Simulation summary

compound, case, theory, remark, C_Q(¹⁷O) [MHz]
underdense amorphous InGaZnO4 of density 5.24 g/cm³, "O atom (bonded to 1 In, 1 Ga and 1 Zn; 3.90 Å from the defect) at interstitial H (charge -1; as a hydroxyl; nearest metals In at 2.5 Å, In at 2.7 Å, Zn at 2.8 Å, In at 2.8 Å and In at 3.1 Å)", HSE06 on r²SCAN geometries, "such values missed their lab check; a learned potential made the glass; metals trap two of the electrons, and in HSE06 such forms are almost never as stable as charge +1; includes a lasting rearrangement of the glass; the sign means little, as η is near 1", 5.53